Simulation summary

compound & space group & theory & formation enthalpy [eV atom⁻¹] \\
\hline
PtBeSi & I$\bar{4}$2d & DFT-r2SCAN & -0.52 \\